1. RuH2(PF3)4/HCOOH thermal ALD process for Ru on Ru(0001), doses: 10 Pa for 2 s then 100 Pa for 10 s, with 5 s purges: a mean-field microkinetic model on optB88-vdW//rev-vdW-DF2 (worse than guessing on published processes) (remark: this model missed its lab check; no growth of Ru; that may be false, as this functional puts deposition too far uphill) net Ru atom uptake per ALD cycle at 300 °C 0.10 atoms/nm²